When a rhombohedral ordered Hg0.8Zn0.2Te(11-20) slab in R3m (6.8 Å thick film) is calculated with LDA, the calculated smallest direct gap is 1.008 eV.

When the (10-10) surface of VMoN2 in P-3m1 (4.9 Å film) is calculated with LDA, the surface energy is 2.71 J/m2.